Computed values

| formula | symmetry | case | functional | remark | result |
|---|---|---|---|---|---|
| Ba5BiSbO2 | P4/mmm | mobile holes (h⁺) | r2SCAN + spin-orbit coupling | The undoped crystal's own electrons and holes change the coefficient by 10 μV/K or more up to 10¹⁸ per cm³ at 600 K and up to 10¹⁹ at 900 K, and the second set's often at heavier doping and lower temperature too. Those values, of which some even have their sign reversed, hang on the gap, and on giving electrons and holes the same relaxation time. r2SCAN usually makes a gap too narrow. HSE06 gives these bands a gap of 0.52 eV | Seebeck coefficient at 300 K (doping 1e+18 per cm³) 319 μV/K; Seebeck coefficient at 300 K (doping 1e+19 per cm³) 153 μV/K; Seebeck coefficient at 300 K (doping 1e+20 per cm³) 68 μV/K; Seebeck coefficient at 300 K (doping 1e+21 per cm³) 31 μV/K |
| Ir6Sn5B2 | P-62m | electrons as charge carriers | r2SCAN + spin-orbit coupling | The undoped crystal's own electrons and holes change the coefficient by 10 μV/K or more up to 10²¹ per cm³ at 300 K, up to 10²¹ at 600 K and up to 10²¹ at 900 K, and the second set's often at heavier doping and lower temperature too. Those values, of which some even have their sign reversed, hang on the overlap, and on giving electrons and holes the same relaxation time. r2SCAN can close a real gap. HSE06 gives these bands no gap | Seebeck coefficient at 300 K (doping 1e+18 per cm³) -4 μV/K; Seebeck coefficient at 300 K (doping 1e+19 per cm³) -4 μV/K; Seebeck coefficient at 300 K (doping 1e+20 per cm³) -4 μV/K; Seebeck coefficient at 300 K (doping 1e+21 per cm³) 0 μV/K |
| InOBr | Pmmn | electrons as charge carriers | HSE06 + spin-orbit coupling | - | Seebeck coefficient at 300 K (doping 1e+18 per cm³) -332 μV/K; Seebeck coefficient at 300 K (doping 1e+19 per cm³) -150 μV/K; Seebeck coefficient at 300 K (doping 1e+20 per cm³) -41 μV/K |
| AuInS2 | P6_3/mmc | mobile holes (h⁺) | HSE06 + spin-orbit coupling | - | Seebeck coefficient at 300 K (doping 1e+18 per cm³) 659 μV/K; Seebeck coefficient at 300 K (doping 1e+19 per cm³) 461 μV/K; Seebeck coefficient at 300 K (doping 1e+20 per cm³) 263 μV/K; Seebeck coefficient at 300 K (doping 1e+21 per cm³) 79 μV/K |
| SrYAgTe2Se | Cmcm | electrons as charge carriers | r2SCAN + spin-orbit coupling | The undoped crystal's own electrons and holes change the coefficient by 10 μV/K or more up to 10¹⁸ per cm³ at 900 K, and the second set's often at heavier doping and lower temperature too. Those values hang on the gap, and on giving electrons and holes the same relaxation time. r2SCAN usually makes a gap too narrow. HSE06 gives these bands a gap of 1.37 eV | Seebeck coefficient at 300 K (doping 1e+18 per cm³) -433 μV/K; Seebeck coefficient at 300 K (doping 1e+19 per cm³) -241 μV/K; Seebeck coefficient at 300 K (doping 1e+20 per cm³) -89 μV/K; Seebeck coefficient at 300 K (doping 1e+21 per cm³) -30 μV/K |
| Mg6ZrO8 | Fm-3m | electrons as charge carriers | HSE06 + spin-orbit coupling | - | Seebeck coefficient at 300 K (doping 1e+18 per cm³) -368 μV/K; Seebeck coefficient at 300 K (doping 1e+19 per cm³) -176 μV/K; Seebeck coefficient at 300 K (doping 1e+20 per cm³) -82 μV/K |
| altaite (PbTe) | - | mobile holes (h⁺) | HSE06 + spin-orbit coupling | - | Seebeck coefficient at 300 K (doping 1e+18 per cm³) 292 μV/K; Seebeck coefficient at 300 K (doping 1e+19 per cm³) 147 μV/K; Seebeck coefficient at 300 K (doping 1e+20 per cm³) 133 μV/K; Seebeck coefficient at 300 K (doping 1e+21 per cm³) 49 μV/K |
| hexagonal Rb3Bi | P63/mmc | holes | HSE06 + spin-orbit coupling | - | Seebeck coefficient at 300 K (doping 1e+18 per cm³) -47 μV/K; Seebeck coefficient at 300 K (doping 1e+19 per cm³) -26 μV/K; Seebeck coefficient at 300 K (doping 1e+20 per cm³) 150 μV/K; Seebeck coefficient at 300 K (doping 1e+21 per cm³) 147 μV/K |
| half-Heusler ScNiBi | F-43m | electrons as charge carriers | r2SCAN + spin-orbit coupling | The undoped crystal's own electrons and holes change the coefficient by 10 μV/K or more up to 10¹⁹ per cm³ at 300 K, up to 10²⁰ at 600 K and up to 10²⁰ at 900 K, and the second set's often at heavier doping and lower temperature too. Those values, of which some even have their sign reversed, hang on the gap, and on giving electrons and holes the same relaxation time. HSE06 gives these bands a gap of 0.18 eV | Seebeck coefficient at 300 K (doping 1e+18 per cm³) -172 μV/K; Seebeck coefficient at 300 K (doping 1e+19 per cm³) -408 μV/K; Seebeck coefficient at 300 K (doping 1e+20 per cm³) -228 μV/K; Seebeck coefficient at 300 K (doping 1e+21 per cm³) -68 μV/K |
| BaGeSi3O9 | P-6c2 | electrons as charge carriers | HSE06 + spin-orbit coupling | - | Seebeck coefficient at 300 K (doping 1e+18 per cm³) -414 μV/K; Seebeck coefficient at 300 K (doping 1e+19 per cm³) -222 μV/K; Seebeck coefficient at 300 K (doping 1e+20 per cm³) -71 μV/K |
| RhSi | P2_1/c | mobile holes (h⁺) | r2SCAN + spin-orbit coupling | The undoped crystal's own electrons and holes change the coefficient by 10 μV/K or more up to 10²⁰ per cm³ at 300 K, up to 10²¹ at 600 K and up to 10²¹ at 900 K, and the second set's often at heavier doping and lower temperature too. Those values, of which some even have their sign reversed, hang on the overlap, and on giving electrons and holes the same relaxation time. HSE06 gives these bands no gap | Seebeck coefficient at 300 K (doping 1e+18 per cm³) -4 μV/K; Seebeck coefficient at 300 K (doping 1e+19 per cm³) -4 μV/K; Seebeck coefficient at 300 K (doping 1e+20 per cm³) -2 μV/K; Seebeck coefficient at 300 K (doping 1e+21 per cm³) 19 μV/K |
| LaBiS3 | P2_1/m | mobile holes (h⁺) | HSE06 + spin-orbit coupling | - | Seebeck coefficient at 300 K (doping 1e+18 per cm³) 567 μV/K; Seebeck coefficient at 300 K (doping 1e+19 per cm³) 371 μV/K; Seebeck coefficient at 300 K (doping 1e+20 per cm³) 192 μV/K; Seebeck coefficient at 300 K (doping 1e+21 per cm³) 39 μV/K |